{"compound": "second activated complex formed as water breaks the Si–N bond of Si(NH2)2F-NHSiH3 (a cluster mimicking silicon nitride) with the help of HF in an aqueous medium", "system": "3 further explicit waters, etchant at 1 mol/L, associative path; at this point: 3 H transfers", "method": "ωB97M-V/SMD//B3LYP-D4", "Si–N(leaving group) Wiberg bond index": 0.77, "IAO partial charge of the central Si [e]": 1.81, "IAO atomic charge on the departing N atom [e]": -1.18}
{"compound": "second TS of Si-N bond scission by H2SO4 in aqueous solution (Si(NH2)3-NH2 cluster model of silicon nitride)", "system": "3 further explicit waters, etchant at 1 mol/L, its parts already together, associative path; at this point: Si-N breaks", "method": "ωB97M-V/SMD//B3LYP-D4", "Si–N(leaving group) Wiberg bond index": 0.05, "IAO partial charge of the central Si [e]": 1.82, "IAO atomic charge on the departing N atom [e]": -0.88}
{"compound": "sixth transition state in the aqueous cleavage of the Si-N bond of Si(NH2)2F-NHSiH3 (a cluster model of silicon nitride) by acid hydrolysis with H3O⁺", "system": "6 further explicit waters, etchant at 1 mol/L, associative path; at this point: 2 H transfers", "method": "ωB97M-V/SMD//B3LYP-D4", "Si–N(leaving group) Wiberg bond index": 0.59, "IAO partial charge of the central Si [e]": 1.80, "IAO atomic charge on the departing N atom [e]": -1.12}
{"compound": "fourth transition state in the aqueous cleavage of the Si-N bond of SiF3-NHSiH3 (a cluster model of silicon nitride) by H2PO4⁻", "system": "3 further explicit waters, etchant at 1 mol/L, associative path; at this point: Si-N breaks", "method": "ωB97M-V/SMD//B3LYP-D4", "Si–N(leaving group) Wiberg bond index": 0.06, "IAO partial charge of the central Si [e]": 1.99, "IAO atomic charge on the departing N atom [e]": -1.02}
{"compound": "the intermediate in the aqueous cleavage of the Si-N bond of Si(CH2SiH3)(OH)2-NHSiH3 (a cluster model of SiCN) by acid hydrolysis with H3O⁺", "system": "3 further explicit waters, etchant at 1 mol/L, associative path; at this point: adduct", "method": "ωB97M-V/SMD//B3LYP-D4", "Si–N(leaving group) Wiberg bond index": 0.43, "IAO partial charge of the central Si [e]": 1.75, "IAO atomic charge on the departing N atom [e]": -0.93}
{"compound": "the third intermediate in the aqueous cleavage of the Si-N bond of Si(NH2)3-NHSiH3 (a cluster model of silicon nitride) by water", "system": "3 further explicit waters, in pure water, associative path; at this point: adduct", "method": "ωB97M-V/SMD//B3LYP-D4", "Si–N(leaving group) Wiberg bond index": 0.37, "IAO partial charge of the central Si [e]": 1.71, "IAO atomic charge on the departing N atom [e]": -0.94, "WBI(Si–O, new bond)": 0.86}
{"compound": "the first intermediate in the aqueous cleavage of the Si-N bond of Si(OH)3-N(SiH3)2 (a cluster model of silicon nitride) by H2F3⁻", "system": "3 further explicit waters, etchant at 1 mol/L, associative path; at this point: adduct", "method": "ωB97M-V/SMD//B3LYP-D4", "Si–N(leaving group) Wiberg bond index": 0.68, "IAO partial charge of the central Si [e]": 1.86, "IAO atomic charge on the departing N atom [e]": -1.34, "WBI(Si–F, new bond)": 0.45}
{"compound": "second transition structure along the aqueous reaction pathway for F⁻-mediated Si–N scission in SiCN modeled as a Si(NH2)3-NHSi(CH3)3 cluster", "system": "3 further explicit waters, etchant at 1 mol/L, associative path; at this point: H transfer", "method": "ωB97M-V/SMD//B3LYP-D4", "Si–N(leaving group) Wiberg bond index": 0.49, "IAO partial charge of the central Si [e]": 1.74, "IAO atomic charge on the departing N atom [e]": -1.03}